Simulation summary

[LAK + Boltzmann transport with a constant mean free path] Hf4CuP (P4/mcc), r2SCAN structure (remark: not checked against measurements): three-axis-averaged transverse orbital Δρ/ρ(0) at Bℓ = 100 T nm (ℓ the mean free path) = 5.6 %, three-axis-averaged transverse orbital Δρ/ρ(0) at Bℓ = 1000 T nm (ℓ the mean free path) = 110 %, longitudinal orbital magnetoresistance Δρ/ρ at Bℓ = 100 T nm, averaged over three axes = 2.6 %, longitudinal orbital magnetoresistance Δρ/ρ at Bℓ = 1000 T nm, averaged over three axes = 31 %
[LAK + Boltzmann transport with a constant mean free path] Rb (Im-3m), r2SCAN structure (remark: not checked against measurements): three-axis-averaged transverse orbital Δρ/ρ(0) at Bℓ = 100 T nm (ℓ the mean free path) = 0.00 %, three-axis-averaged transverse orbital Δρ/ρ(0) at Bℓ = 1000 T nm (ℓ the mean free path) = 0.014 %, longitudinal orbital magnetoresistance Δρ/ρ at Bℓ = 100 T nm, averaged over three axes = 0.00 %, longitudinal orbital magnetoresistance Δρ/ρ at Bℓ = 1000 T nm, averaged over three axes = 0.005 %
[LAK + Boltzmann transport with a constant mean free path] LuIr3B2 (P6/mmm), r2SCAN structure (remark: not checked against measurements): three-axis-averaged transverse orbital Δρ/ρ(0) at Bℓ = 100 T nm (ℓ the mean free path) = 1.8 %, three-axis-averaged transverse orbital Δρ/ρ(0) at Bℓ = 1000 T nm (ℓ the mean free path) = 48 %, longitudinal orbital magnetoresistance Δρ/ρ at Bℓ = 100 T nm, averaged over three axes = 0.78 %, longitudinal orbital magnetoresistance Δρ/ρ at Bℓ = 1000 T nm, averaged over three axes = 13 %
[r2SCAN + Boltzmann transport with a constant mean free path] PtCu3 (Pm-3m), r2SCAN structure (remark: not checked against measurements): three-axis-averaged transverse orbital Δρ/ρ(0) at Bℓ = 100 T nm (ℓ the mean free path) = 0.83 %, three-axis-averaged transverse orbital Δρ/ρ(0) at Bℓ = 1000 T nm (ℓ the mean free path) = 17 %, longitudinal orbital magnetoresistance Δρ/ρ at Bℓ = 100 T nm, averaged over three axes = 0.12 %, longitudinal orbital magnetoresistance Δρ/ρ at Bℓ = 1000 T nm, averaged over three axes = 2.1 %
[PBEsol + Boltzmann transport with a constant mean free path] SrAuCd (Pnma), r2SCAN structure, axes b < a < c (remark: not checked against measurements): three-axis-averaged transverse orbital Δρ/ρ(0) at Bℓ = 100 T nm (ℓ the mean free path) = 2.9 %, three-axis-averaged transverse orbital Δρ/ρ(0) at Bℓ = 1000 T nm (ℓ the mean free path) = 59 %, longitudinal orbital magnetoresistance Δρ/ρ at Bℓ = 100 T nm, averaged over three axes = 1.5 %, longitudinal orbital magnetoresistance Δρ/ρ at Bℓ = 1000 T nm, averaged over three axes = 22 %
[PBEsol + Boltzmann transport with a constant mean free path] Y3Ni7B2 (P6_3/mmc), r2SCAN structure (remark: not checked against measurements): three-axis-averaged transverse orbital Δρ/ρ(0) at Bℓ = 100 T nm (ℓ the mean free path) = 3.6 %, three-axis-averaged transverse orbital Δρ/ρ(0) at Bℓ = 1000 T nm (ℓ the mean free path) = 61 %, longitudinal orbital magnetoresistance Δρ/ρ at Bℓ = 100 T nm, averaged over three axes = 1.8 %, longitudinal orbital magnetoresistance Δρ/ρ at Bℓ = 1000 T nm, averaged over three axes = 22 %
[PBEsol + Boltzmann transport with a constant mean free path] gamma-titanium monohydride (P4_2/mmc), r2SCAN structure (remark: not checked against measurements; the lattice has imaginary phonons at 295 K in one or more functionals): three-axis-averaged transverse orbital Δρ/ρ(0) at Bℓ = 100 T nm (ℓ the mean free path) = 1.3 %, three-axis-averaged transverse orbital Δρ/ρ(0) at Bℓ = 1000 T nm (ℓ the mean free path) = 42 %, longitudinal orbital magnetoresistance Δρ/ρ at Bℓ = 100 T nm, averaged over three axes = 0.24 %, longitudinal orbital magnetoresistance Δρ/ρ at Bℓ = 1000 T nm, averaged over three axes = 7.8 %
[HSE06 + Boltzmann transport with a constant mean free path] LuNiGa (Pnma), r2SCAN structure, axes b < a < c (remark: not checked against measurements): three-axis-averaged transverse orbital Δρ/ρ(0) at Bℓ = 100 T nm (ℓ the mean free path) = 2.1 %, three-axis-averaged transverse orbital Δρ/ρ(0) at Bℓ = 1000 T nm (ℓ the mean free path) = 44 %, longitudinal orbital magnetoresistance Δρ/ρ at Bℓ = 100 T nm, averaged over three axes = 1.2 %, longitudinal orbital magnetoresistance Δρ/ρ at Bℓ = 1000 T nm, averaged over three axes = 22 %